Relaxed structures from a DFT study of C on Si's site near the interface of SiO2 on 4H-SiC(1-100)

They can include metastable forms and reference structures, such as a clean host or a free molecule. Learned potentials proposed many of the starting structures, and made any amorphous part.

A periodic cell (C81H4O69Si111, charge -2), relaxed in HSE06:
265
Lattice="12.3112 0 0 0 10.0772 0 -0.1149 0.7693 25.09" pbc="T T T"
Si 7.623 5.176 0.187
Si 4.528 5.292 0.193
C 7.768 7.083 0.199
C 1.491 7.19 0.249
C 4.609 7.204 0.164
H 3.033 10.039 0.186
Si 1.48 5.3 0.329
Si 10.746 5.153 0.37
C 10.743 7.044 0.378
Si 3.027 2.796 1.142
C 6.075 4.59 1.059
C 9.147 4.551 1.136
Si 3.056 7.773 1.143
Si 6.166 7.782 1.064
Si 6.094 2.703 1.152
Si 9.182 2.707 1.238
Si 12.293 2.656 1.171
C 12.299 4.543 1.184
C 3.034 4.69 1.198
Si 9.213 7.766 1.209
Si 12.281 7.768 1.197
C 3.041 9.641 1.209
C 12.233 9.646 1.209
C 6.165 9.666 1.174
C 9.188 9.663 1.195
Si 4.588 0.214 2.038
C 1.526 2.098 2.039
C 4.549 2.114 2.014
Si 1.497 0.204 2.058
Si 7.66 0.202 2.105
Si 10.72 0.197 2.11
C 7.63 2.098 2.073
C 10.739 2.091 2.077
Si 6.105 5.231 2.885
Si 9.172 5.225 2.923
C 6.142 7.13 2.858
C 3.047 7.152 2.926
Si 12.277 5.212 2.96
Si 3.038 5.264 2.963
C 9.2 7.121 2.954
C 12.28 7.113 2.951
Si 1.505 2.72 3.825
Si 4.563 2.724 3.808
Si 7.643 2.721 3.835
Si 10.733 2.718 3.84
C 1.503 4.61 3.846
C 4.579 4.615 3.809
C 7.638 4.609 3.801
C 10.717 4.606 3.815
Si 7.655 7.75 3.822
Si 10.74 7.746 3.847
Si 1.506 7.76 3.838
Si 4.594 7.766 3.796
C 1.492 9.648 3.829
C 4.585 9.654 3.811
C 7.658 9.638 3.853
C 10.727 9.635 3.859
Si 3.037 0.198 4.714
Si 6.112 0.202 4.721
Si 9.192 0.198 4.742
Si 12.27 0.2 4.733
C 3.035 2.095 4.698
C 6.104 2.095 4.687
C 9.19 2.095 4.712
C 12.27 2.097 4.705
Si 1.491 5.241 5.629
Si 4.574 5.242 5.594
Si 7.646 5.243 5.59
Si 10.722 5.242 5.601
C 1.497 7.136 5.611
C 4.582 7.139 5.574
C 7.651 7.135 5.589
C 10.732 7.133 5.61
Si 3.026 2.722 6.477
Si 6.108 2.723 6.461
Si 9.193 2.725 6.492
Si 12.259 2.727 6.484
C 3.037 4.613 6.494
C 6.112 4.61 6.452
C 9.19 4.614 6.478
C 12.247 4.615 6.489
Si 3.041 7.756 6.501
Si 6.114 7.762 6.484
Si 9.19 7.762 6.495
Si 12.266 7.759 6.514
C 3.028 9.646 6.483
C 6.11 9.65 6.483
C 12.264 9.648 6.497
C 9.194 9.651 6.501
C 1.474 2.097 7.342
C 4.574 2.094 7.312
C 7.648 2.1 7.341
C 10.73 2.109 7.383
Si 1.488 10.28 7.39
Si 4.565 10.277 7.372
Si 7.65 10.284 7.376
Si 10.732 10.288 7.398
Si 6.102 5.242 8.231
C 6.12 7.136 8.241
Si 3.034 5.233 8.304
Si 12.244 5.244 8.289
Si 9.191 5.25 8.269
C 3.039 7.132 8.274
C 9.188 7.143 8.258
C 12.254 7.138 8.285
Si 1.465 2.726 9.119
Si 4.565 2.731 9.073
Si 7.64 2.732 9.117
C 1.452 4.615 9.139
C 4.608 4.618 9.142
C 7.639 4.618 9.086
Si 7.649 7.772 9.147
C 4.564 9.628 9.13
C 7.653 9.657 9.137
Si 10.731 2.739 9.181
C 10.706 4.63 9.21
Si 4.594 7.743 9.164
Si 1.492 7.754 9.178
Si 10.71 7.772 9.178
C 1.47 9.641 9.156
C 10.73 9.662 9.163
C 3.023 2.037 9.858
C 6.089 2.091 9.934
C 9.173 2.106 10.002
Si 3.02 10.246 10.033
Si 6.096 10.287 9.997
Si 9.191 10.302 10.039
C -0.045 2.124 10.082
Si 12.26 10.296 10.09
Si 7.62 5.262 10.84
C 4.629 7.137 10.941
C 7.652 7.164 10.918
Si 1.521 5.241 10.967
Si 4.578 5.228 11.012
Si 10.71 5.288 11.033
C 1.499 7.148 10.951
C 10.688 7.181 10.968
Si 3.004 2.769 11.535
C 3.034 4.562 11.624
Si 6.028 2.71 11.688
Si 9.183 2.714 11.779
C 6.192 4.578 11.839
C 9.096 4.597 11.774
Si 3.079 7.732 11.815
Si -0.055 7.797 11.805
Si 6.138 7.829 11.823
Si 9.155 7.853 11.838
C 3.018 9.611 11.831
C 6.096 9.705 11.758
C 9.191 9.728 11.818
Si -0.035 2.795 11.903
C 12.254 4.686 11.944
C 12.252 9.661 11.87
C 4.473 2.15 12.525
C 1.583 2.124 12.591
C 7.573 2.143 12.607
Si 7.613 10.356 12.648
C 10.709 2.121 12.688
Si 1.5 10.305 12.745
Si 4.542 10.346 12.661
Si 10.734 10.326 12.796
O 8.665 4.956 13.133
O 3.313 7.093 13.286
O 12.147 7.131 13.291
O 6.385 7.505 13.443
Si 7.117 4.459 13.502
O 8.969 7.583 13.46
Si 0.095 5.562 13.631
H 10.647 2.52 13.709
O 2.054 2.677 13.849
O 7.292 2.847 13.848
Si 3.68 2.981 13.988
H 4.609 9.897 14.063
O 7.589 9.737 14.159
O 3.984 4.547 14.287
O 1.546 5.413 14.269
Si 3.065 5.896 14.334
Si 7.663 8.113 14.292
O 1.368 10.077 14.323
O 10.726 9.886 14.371
O 6.578 5.092 14.863
O 11.434 5.111 14.858
O 4.195 2.187 15.28
C 1.703 9.074 15.325
O 3.403 6.461 15.784
O 0.378 8.663 15.824
Si 11.281 9.431 15.848
O 7.715 7.81 15.873
Si 11.576 4.662 16.401
O 2.217 9.971 16.399
O 11.178 3.096 16.471
Si 6.42 4.874 16.46
O 10.078 8.575 16.569
Si 4.375 2.608 16.808
O 11.402 0.603 16.871
O 5.741 3.478 16.94
O 4.551 8.637 16.85
O 7.942 4.811 16.961
Si 4.278 7.031 16.962
O 0.754 4.803 17.06
O 5.642 6.152 17.075
Si 8.612 8.273 17.169
O 3.213 3.637 17.287
O 10.516 5.439 17.339
Si 3.516 9.841 17.316
Si 11.786 1.996 17.484
O 4.328 1.179 17.566
O 1.045 2.299 17.734
Si 1.725 3.765 17.856
Si 9.031 5.406 17.964
O 7.883 9.541 17.957
O 8.673 6.99 18.208
O 3.417 6.823 18.33
O 3.094 9.42 18.847
O 11.139 2.193 18.961
O 8.973 4.354 19.217
O 1.859 4.214 19.408
Si 3.356 7.964 19.467
Si 8.082 10.166 19.47
O 9.654 9.787 19.636
O 7.941 1.758 19.766
O 4.819 7.926 20.161
Si 8.603 3.219 20.329
O 11.738 8.153 20.364
O 2.132 7.639 20.459
O 7.085 9.302 20.476
Si 11.328 2.162 20.557
Si 10.728 9.374 20.755
Si 1.247 4.314 20.883
O 0.468 5.737 21.038
O 9.928 2.74 21.132
O 0.21 3.095 21.11
Si 0.673 7.346 21.055
Si 6.124 8.098 21.067
O 11.59 10.716 21.063
O 6.902 6.671 21.25
O 7.805 4.166 21.442
O 2.469 4.141 21.972
O 9.729 8.972 21.957
Si 7.792 5.643 22.151
O 9.224 6.437 22.345
O 5.52 8.371 22.545
O 0.666 7.886 22.573
Si 9.387 7.893 23.071
O 2.945 8.993 23.142
Si 2.75 4.516 23.514
Si 4.487 8.943 23.621
O 7.316 5.475 23.712
Si 1.414 8.794 23.654
O 0.757 10.298 23.703
O 4.095 5.431 23.776
O 4.969 10.51 23.755
O 7.644 0.912 23.883
O 10.489 0.873 23.918
O 1.462 5.423 23.924
O 8.02 8.252 23.919
H 10.681 5.509 24.048
O 10.657 8.106 24.061
Si 11.98 1.039 24.584
Si 6.17 1.131 24.576
Si 9.067 1.216 24.624
O 2.864 3.273 24.587
O -0.094 2.656 24.782
O 5.956 2.737 24.762
O 9.079 2.836 24.827

A periodic cell (C81H4O69Si111, charge -1, net moment 1 μB), relaxed in HSE06:
265
Lattice="12.3112 0 0 0 10.0772 0 -0.1149 0.7693 25.09" pbc="T T T"
Si 7.617 5.152 0.196
Si 4.524 5.258 0.187
C 7.764 7.056 0.217
C 4.618 7.175 0.153
H 3.041 10.018 0.198
Si 1.475 5.278 0.344
C 1.494 7.169 0.257
Si 10.742 5.125 0.374
C 10.741 7.018 0.379
Si 3.024 2.77 1.141
C 9.145 4.524 1.143
C 6.071 4.557 1.06
Si 3.066 7.746 1.146
Si 6.17 7.752 1.077
Si 12.291 2.633 1.191
Si 6.095 2.675 1.167
C 12.295 4.518 1.194
C 3.034 4.661 1.198
Si 9.216 7.737 1.222
Si 12.281 7.743 1.203
C 3.047 9.614 1.219
C 6.17 9.636 1.188
C 9.194 9.635 1.212
C 12.235 9.621 1.223
Si 9.184 2.682 1.261
C 4.547 2.085 2.024
Si 1.503 0.177 2.07
Si 4.594 0.186 2.05
Si 7.666 0.172 2.123
Si 10.724 0.169 2.129
C 1.528 2.071 2.054
C 7.63 2.07 2.097
C 10.741 2.063 2.101
Si 6.117 5.202 2.887
Si 9.175 5.196 2.931
C 3.064 7.121 2.93
C 6.155 7.099 2.868
Si 3.047 5.235 2.965
Si 12.286 5.185 2.968
C 9.215 7.089 2.967
C 12.291 7.084 2.957
Si 1.513 2.693 3.845
Si 4.568 2.693 3.82
C 4.589 4.584 3.819
C 7.643 4.578 3.816
C 10.727 4.575 3.833
Si 1.52 7.728 3.839
Si 4.611 7.735 3.8
Si 7.67 7.717 3.83
C 1.504 9.616 3.843
C 4.598 9.623 3.826
Si 7.65 2.693 3.862
Si 10.739 2.688 3.862
C 1.514 4.581 3.855
Si 10.756 7.714 3.855
C 7.671 9.605 3.872
C 10.74 9.602 3.879
Si 3.051 0.168 4.721
Si 6.125 0.17 4.732
Si 12.284 0.167 4.745
C 3.043 2.061 4.719
C 6.106 2.061 4.71
C 9.199 2.061 4.738
C 12.278 2.063 4.73
Si 9.207 0.166 4.758
Si 1.51 5.199 5.632
Si 4.594 5.21 5.603
Si 7.662 5.199 5.603
Si 10.742 5.208 5.618
C 1.523 7.098 5.62
C 4.607 7.105 5.584
C 7.677 7.096 5.604
C 10.757 7.097 5.623
Si 3.037 2.689 6.487
Si 6.125 2.688 6.476
Si 9.204 2.691 6.508
Si 12.28 2.691 6.5
C 3.059 4.577 6.51
C 6.123 4.573 6.482
C 9.209 4.577 6.499
C 12.271 4.578 6.514
Si -0.02 7.723 6.515
Si 3.069 7.722 6.497
Si 6.141 7.727 6.487
Si 9.217 7.726 6.504
C -0.023 9.611 6.518
C 3.052 9.611 6.499
C 6.134 9.614 6.502
C 9.219 9.614 6.525
C 4.585 2.059 7.346
C 1.495 2.058 7.378
C 7.661 2.061 7.372
C 10.749 2.071 7.415
Si 1.513 10.242 7.396
Si 4.591 10.241 7.377
Si 7.676 10.247 7.388
Si 10.759 10.248 7.415
Si 6.125 5.208 8.246
Si 3.066 5.205 8.29
Si 9.221 5.212 8.274
Si 12.264 5.208 8.292
C -0.023 7.099 8.299
C 3.073 7.098 8.285
C 6.155 7.099 8.258
C 9.224 7.104 8.279
Si 1.489 2.676 9.141
Si 4.594 2.686 9.098
Si 7.666 2.692 9.134
C 7.663 4.58 9.113
C 4.602 9.597 9.149
Si 10.756 2.695 9.203
C 1.496 4.568 9.159
C 4.614 4.573 9.184
C 10.733 4.585 9.231
Si 1.526 7.721 9.167
Si 4.633 7.713 9.155
Si 7.688 7.732 9.157
Si 10.746 7.732 9.187
C 1.513 9.606 9.181
C 7.693 9.617 9.161
C 10.774 9.621 9.198
C 3.051 2.02 9.926
C 6.114 2.052 9.971
C 9.197 2.067 10.036
Si 3.064 10.204 10.043
Si 6.14 10.247 10.007
C -0.01 2.076 10.126
Si -0.003 10.25 10.112
Si 9.23 10.262 10.056
Si 1.488 5.212 10.921
Si 7.656 5.22 10.857
C 1.533 7.103 10.949
C 4.681 7.092 10.947
C 7.698 7.119 10.942
Si 4.653 5.194 10.99
Si 10.724 5.235 11.032
C 10.731 7.131 10.993
Si 3.035 2.668 11.617
Si 6.073 2.665 11.714
Si 9.213 2.675 11.804
C 3.033 4.559 11.751
C 9.121 4.554 11.809
Si -0.018 7.737 11.822
Si 3.126 7.673 11.792
Si 6.198 7.786 11.84
C 3.083 9.543 11.847
C 6.155 9.659 11.776
C 9.242 9.684 11.846
Si -0.004 2.726 11.934
C 6.213 4.538 11.874
C -0.033 4.623 11.935
Si 9.199 7.807 11.859
C 0.01 9.6 11.924
C 4.523 2.071 12.591
C 7.606 2.111 12.647
C 1.621 2.014 12.687
C 10.74 2.071 12.722
Si 4.613 10.26 12.67
Si 7.666 10.322 12.671
Si 1.586 10.178 12.784
Si 10.784 10.278 12.797
O 8.691 4.926 13.166
O 3.3 6.896 13.243
O 12.228 7.071 13.321
Si 2.982 5.313 13.443
Si 7.147 4.436 13.541
O 6.439 7.484 13.471
O 9.028 7.551 13.492
Si 0.087 5.479 13.614
H 10.676 2.455 13.747
O 2.135 2.539 13.943
O 7.309 2.821 13.888
Si 3.778 2.778 14.102
H 4.676 9.831 14.082
O 1.566 5.237 14.21
O 7.653 9.713 14.187
O 4.015 4.401 14.313
Si 7.723 8.088 14.318
O 1.773 9.725 14.355
O 10.893 9.848 14.384
O 11.376 5.036 14.784
O 6.642 5.092 14.905
O 4.204 2.126 15.49
O 2.624 8.023 15.618
C 1.763 9.117 15.602
O 7.787 7.815 15.909
O 0.486 8.641 15.879
Si 11.343 9.416 15.876
O 4.904 6.53 16.241
Si 11.213 4.621 16.33
O 10.988 3.02 16.415
Si 5.955 5.274 16.353
O 2.132 10.087 16.543
O 10.157 8.574 16.581
Si 3.846 7.672 16.673
O 11.545 0.577 16.867
Si 4.059 2.933 16.884
O 9.885 5.306 16.92
O 2.797 3.94 17.004
O 5.315 3.924 16.989
O 4.513 9.146 16.97
O 0.259 4.927 17.206
Si 8.668 8.336 17.199
O 7.174 5.486 17.365
Si 11.673 2.019 17.483
Si 3.415 10.211 17.575
O 0.895 2.443 17.746
Si 1.425 3.971 17.839
O 3.926 1.647 17.873
O 7.913 9.629 17.897
Si 8.66 5.531 17.956
O 3.183 7.186 18.076
O 8.786 7.13 18.311
O 10.987 2.157 18.929
O 3.03 9.632 19.042
O 8.752 4.343 19.072
O 1.772 4.371 19.365
Si 3.263 8.071 19.438
Si 8.024 10.195 19.452
O 7.853 1.776 19.745
O 9.586 9.807 19.658
O 4.75 7.859 20.038
Si 8.483 3.26 20.278
O 2.056 7.633 20.393
O 11.689 8.216 20.383
O 6.98 9.3 20.373
Si 11.227 2.206 20.529
Si 10.656 9.413 20.792
Si 1.177 4.372 20.873
O 0.143 3.137 20.997
Si 6.04 8.086 20.991
O 11.489 0.703 21.079
O 9.843 2.847 21.059
O 0.381 5.778 21.056
Si 0.612 7.383 21.065
O 6.841 6.681 21.204
O 7.717 4.205 21.395
O 2.397 4.155 21.951
O 9.661 8.995 21.981
Si 7.728 5.67 22.14
O 9.166 6.456 22.309
O 5.426 8.379 22.449
O 0.659 7.908 22.575
Si 9.339 7.889 23.083
O 2.933 8.995 23.149
Si 2.718 4.504 23.509
Si 4.476 8.928 23.617
O 7.28 5.485 23.702
Si 1.41 8.793 23.677
O 0.751 10.293 23.713
O 4.07 5.411 23.76
O 4.988 10.48 23.758
O 7.652 0.888 23.895
O 10.489 0.854 23.931
O 1.438 5.414 23.928
O 7.973 8.234 23.928
H 10.669 5.493 24.046
O 10.622 8.08 24.058
Si 11.975 1.024 24.606
Si 6.18 1.102 24.593
Si 9.069 1.192 24.646
O 2.843 3.256 24.578
O -0.1 2.639 24.799
O 5.962 2.708 24.777
O 9.078 2.811 24.849

A periodic cell (C81H4O69Si111, charge -1, net moment 1 μB), relaxed in HSE06:
265
Lattice="12.3112 0 0 0 10.0772 0 -0.1149 0.7693 25.09" pbc="T T T"
Si 7.623 5.176 0.19
Si 4.529 5.292 0.193
C 7.766 7.082 0.199
C 1.492 7.19 0.249
C 4.609 7.204 0.163
H 3.034 10.04 0.186
Si 1.481 5.3 0.328
Si 10.746 5.153 0.369
C 10.742 7.045 0.377
Si 3.027 2.795 1.142
C 6.075 4.589 1.061
C 9.148 4.552 1.137
Si 3.057 7.773 1.142
Si 6.166 7.782 1.064
Si 6.094 2.702 1.151
Si 9.182 2.707 1.238
Si 12.294 2.656 1.17
C 12.299 4.544 1.183
C 3.034 4.689 1.198
Si 9.213 7.767 1.208
Si 12.28 7.768 1.195
C 3.041 9.641 1.209
C 12.233 9.647 1.209
C 6.165 9.666 1.174
C 9.189 9.663 1.195
Si 4.589 0.214 2.037
C 1.527 2.098 2.04
C 4.55 2.113 2.015
Si 1.498 0.205 2.057
Si 7.661 0.202 2.104
Si 10.72 0.197 2.11
C 7.63 2.098 2.074
C 10.74 2.091 2.078
Si 6.105 5.231 2.885
Si 9.173 5.225 2.923
C 6.143 7.13 2.859
C 3.048 7.152 2.926
Si 12.277 5.213 2.958
Si 3.039 5.264 2.962
C 9.2 7.121 2.955
C 12.28 7.113 2.95
Si 1.506 2.72 3.824
Si 4.564 2.724 3.808
Si 7.644 2.721 3.835
Si 10.734 2.718 3.839
C 1.504 4.611 3.847
C 4.579 4.615 3.81
C 7.638 4.609 3.804
C 10.719 4.606 3.817
Si 7.655 7.75 3.821
Si 10.74 7.745 3.845
Si 1.506 7.76 3.836
Si 4.596 7.766 3.795
C 1.492 9.648 3.83
C 4.587 9.654 3.812
C 7.659 9.638 3.854
C 10.728 9.635 3.86
Si 3.038 0.199 4.711
Si 6.113 0.202 4.718
Si 9.193 0.198 4.741
Si 12.271 0.2 4.731
C 3.036 2.095 4.7
C 6.105 2.095 4.69
C 9.192 2.095 4.715
C 12.271 2.097 4.707
Si 1.493 5.241 5.626
Si 4.575 5.242 5.593
Si 7.647 5.243 5.59
Si 10.724 5.242 5.6
C 1.499 7.136 5.612
C 4.583 7.139 5.576
C 7.652 7.135 5.592
C 10.732 7.133 5.611
Si 3.027 2.723 6.475
Si 6.109 2.723 6.459
Si 9.194 2.725 6.491
Si 12.26 2.727 6.482
C 3.038 4.613 6.496
C 6.112 4.61 6.457
C 9.191 4.614 6.48
C 12.25 4.615 6.493
Si 3.043 7.756 6.497
Si 6.115 7.762 6.483
Si 9.191 7.761 6.494
Si 12.267 7.759 6.51
C 3.03 9.646 6.484
C 6.113 9.65 6.485
C 12.265 9.648 6.498
C 9.196 9.65 6.504
C 1.476 2.098 7.345
C 4.575 2.094 7.316
C 7.649 2.1 7.343
C 10.733 2.109 7.386
Si 1.489 10.281 7.384
Si 4.568 10.277 7.367
Si 7.652 10.284 7.373
Si 10.734 10.287 7.396
Si 6.102 5.242 8.232
C 6.12 7.136 8.246
Si 3.036 5.234 8.3
Si 9.193 5.25 8.266
Si 12.247 5.245 8.287
C 3.04 7.133 8.276
C 9.19 7.143 8.263
C 12.254 7.138 8.286
Si 1.467 2.728 9.117
Si 4.569 2.732 9.071
Si 7.642 2.732 9.113
C 1.457 4.615 9.146
C 7.64 4.618 9.088
Si 7.651 7.771 9.147
C 4.568 9.628 9.131
C 7.656 9.657 9.139
Si 10.733 2.739 9.178
C 4.607 4.62 9.151
C 10.709 4.629 9.211
Si 4.595 7.743 9.164
Si 1.493 7.754 9.169
Si 10.713 7.771 9.177
C 1.473 9.642 9.156
C 10.733 9.661 9.168
C 3.026 2.044 9.865
C 6.091 2.092 9.937
C 9.175 2.105 10.003
Si 3.026 10.252 10.018
Si 6.1 10.288 9.994
Si 9.193 10.302 10.035
C -0.041 2.124 10.087
Si 12.263 10.297 10.082
Si 7.622 5.262 10.838
C 1.498 7.149 10.945
C 7.653 7.164 10.923
Si 1.524 5.241 10.966
Si 4.581 5.224 11.014
Si 10.709 5.285 11.027
C 4.627 7.134 10.952
C 10.691 7.18 10.975
Si 3.009 2.773 11.539
Si 6.034 2.712 11.687
C 3.035 4.57 11.66
Si 9.182 2.716 11.774
C 6.195 4.578 11.842
C 9.1 4.597 11.773
Si 3.073 7.732 11.799
Si -0.052 7.788 11.803
Si 6.14 7.828 11.825
Si 9.155 7.849 11.841
C 3.027 9.614 11.821
C 6.1 9.706 11.761
C 9.194 9.725 11.82
Si -0.035 2.795 11.9
C 12.254 4.685 11.945
C -0.052 9.658 11.88
C 4.476 2.156 12.534
C 1.584 2.121 12.603
C 7.576 2.143 12.609
C 10.71 2.122 12.689
Si 1.516 10.306 12.693
Si 4.552 10.351 12.653
Si 7.616 10.357 12.65
Si 10.73 10.332 12.777
O 8.674 4.958 13.133
O 3.236 7.136 13.307
O 12.175 7.135 13.304
Si 7.128 4.458 13.496
O 6.38 7.51 13.451
O 8.972 7.587 13.468
Si 0.086 5.55 13.627
H 10.643 2.52 13.71
O 2.054 2.657 13.867
O 7.3 2.848 13.852
Si 3.681 2.986 13.992
H 4.604 9.898 14.057
O 7.596 9.739 14.164
O 3.982 4.552 14.338
O 1.532 5.39 14.284
Si 3.047 5.885 14.314
Si 7.661 8.114 14.294
O 1.477 10.03 14.306
O 10.758 9.897 14.368
O 6.585 5.092 14.855
O 11.423 5.116 14.859
O 4.172 2.18 15.291
C 1.571 9.285 15.423
O 3.331 6.559 15.746
O 0.388 8.728 15.823
O 7.716 7.812 15.878
Si 11.222 9.461 15.857
Si 11.561 4.663 16.403
Si 6.418 4.871 16.446
O 2.238 9.962 16.404
O 11.164 3.096 16.478
O 10.077 8.572 16.577
Si 4.367 2.628 16.808
O 4.541 8.641 16.83
O 11.438 0.609 16.87
O 5.741 3.475 16.933
Si 4.253 7.026 16.944
O 7.927 4.827 16.974
O 5.6 6.139 17.032
O 0.739 4.805 17.063
Si 8.594 8.27 17.183
O 3.21 3.656 17.29
O 10.504 5.447 17.335
Si 3.559 9.842 17.353
Si 11.784 2.014 17.5
O 4.308 1.193 17.572
O 1.052 2.3 17.709
Si 1.717 3.775 17.863
Si 9.024 5.405 17.977
O 7.882 9.547 17.956
O 8.67 6.993 18.218
O 3.394 6.83 18.309
O 3.077 9.407 18.841
O 11.15 2.191 18.972
O 8.976 4.345 19.217
O 1.845 4.209 19.412
Si 3.35 7.945 19.476
Si 8.082 10.166 19.479
O 9.656 9.782 19.629
O 7.94 1.755 19.767
O 4.823 7.919 20.132
Si 8.598 3.217 20.339
O 11.735 8.149 20.359
O 2.123 7.629 20.455
O 7.078 9.296 20.467
Si 11.327 2.157 20.576
Si 10.723 9.367 20.76
Si 1.243 4.312 20.897
O 0.461 5.733 21.039
O 9.924 2.735 21.136
O 0.211 3.089 21.12
Si 0.662 7.341 21.065
Si 6.12 8.09 21.064
O 11.588 10.708 21.063
O 6.894 6.664 21.243
O 7.799 4.165 21.439
O 2.472 4.143 21.972
O 9.717 8.969 21.952
Si 7.787 5.643 22.155
O 9.218 6.438 22.338
O 5.5 8.367 22.529
O 0.663 7.889 22.573
Si 9.379 7.891 23.073
O 2.942 8.993 23.138
Si 2.754 4.516 23.518
Si 4.482 8.943 23.622
O 7.314 5.475 23.713
Si 1.413 8.797 23.658
O 0.755 10.3 23.701
O 4.098 5.431 23.775
O 4.974 10.505 23.75
O 7.646 0.912 23.881
O 10.489 0.874 23.916
O 1.464 5.425 23.922
O 8.01 8.247 23.915
H 10.679 5.51 24.046
O 10.651 8.106 24.059
Si 11.979 1.04 24.585
Si 6.172 1.13 24.575
Si 9.067 1.217 24.624
O 2.865 3.271 24.588
O -0.094 2.657 24.782
O 5.956 2.736 24.762
O 9.079 2.837 24.827
